Computed values

| Compound | Symmetry | Case | Method | Remark | Result |
|---|---|---|---|---|---|
| BiSbSeTe2 | - | nanosheet, two monolayers in the same orientation, tellurium above antimony | PBE+D3(BJ) | doubtful | electron affinity χ 4.37 eV |
| BiYO2Cl2 | P4mm | superlattice with 1/1 periodicity | SevenNet-0 (machine-learned potential) | - | Debye characteristic temperature from elastic data 273.9 K |
| Ti2CuRuNi2Al2 | P4mm | 1 + 1 superlattice | DFT-LDA | - | density of states N(E) averaged over approximately EF ± 0.4 eV 0.658 states/eV per atom; maximum atom-resolved spin moment 0.000 Bohr magnetons |
| SnS2 | - | nanosheet, two monolayers in the same orientation, sulfur above tin | DFT-LDA | - | electron affinity χ 5.76 eV |